Calculated properties

## TcCaF6 (R-3, #148)
PET-MAD-S 1.6 (machine-learned potential) results
formation energy: -2.89 eV/atom

## Al3SbAs2 (P-3m1, #164)
OFR2 results
formation energy: -0.18 eV/atom

## Zr3TiC2Pb2 (P3m1, #156)
PET-MAD-S 1.6 (machine-learned potential) results
formation energy: -0.77 eV/atom

## GaAlYN3 (Imm2, #44)
PET-OMat-S (machine-learned potential) results
formation energy: -0.86 eV/atom